Computed values

1. Fe (space group Im3̄m), Cl interstitial, ferromagnetic, HCl and H₂ partial pressures of 1 bar each, assuming no compound formation: r2SCAN on rescaled RPBE geometries (remark: not checked against measurements; the small cell strains the interstitial, raising its energy; this functional tends to overestimate metals' moments) log₁₀ solubility of Cl (Cl/host atomic ratio) at 100 °C -68.9, log₁₀ solubility of Cl (Cl/host atomic ratio) at 400 °C -40.4, log₁₀ solubility of Cl (Cl/host atomic ratio) at 800 °C -27.1